Calculated properties

C₂H₄ on the Al/Ru-terminated (110) surface of RuAl by RPBE//rev-vdW-DF2 (remark: the same calculation in rev-vdW-DF2 missed its lab check) -> ΔE_ads (negative for stable adsorption) -0.63 eV, formation energy with CH₄(g) and H₂(g) as reference states 1.79 eV
γ-InSe (R3m) doped with P on 2% of the Se sites (3.4×10²⁰ cm⁻³), bulk van der Waals crystal, ordered neutral dopants on the site next to 3 In in the layer's lower half along z, lattice fixed at undoped-host r2SCAN+rVV10 values, 3m site, without spin-orbit coupling by TASK on r²SCAN+rVV10 geometries (remark: not checked against measurements; another form is close in energy, and other methods may prefer it) -> hole Fermi energy E_v − E_F of the undoped host at equal hole density in the rigid-band approximation 0.248 eV, N(E_F) of the undoped host with rigid bands at the same hole concentration 2.3e+21 per eV per cm³
MoSi2, step along [3-31] on the (110) surface, C11b structure, unreconstructed, one layer high by r²SCAN+rVV10 on rescaled PBEsol geometries (remark: not checked against measurements; fitted to a few narrow terraces) -> step-step repulsion strength A (energy per length A/w² at step spacing w) 420 meV Å
amorphous In-Ga-O with In:Ga = 2:1, O atom (neighbours Ga at 1.80 Å (which has 4 O), Ga at 1.85 Å (4 O), In at 2.24 Å (6 O); 1.92 Å from the defect) at an O vacancy (charge +2; the missing O was bonded to 3 Ga; nearest metals Ga at 2.2 Å, Ga at 2.5 Å, Ga at 2.6 Å, Ga at 2.8 Å and Ga at 3.1 Å) by LAK with a full core hole on r²SCAN geometries (remark: such values missed their lab check; a learned potential made the glass; the structure isn't a minimum in HSE06) -> O K-edge absorption onset shift relative to the same atom without the defect 0.69 eV, O K-edge XAS centroid shift vs. the same atom in the defect-free structure 0.21 eV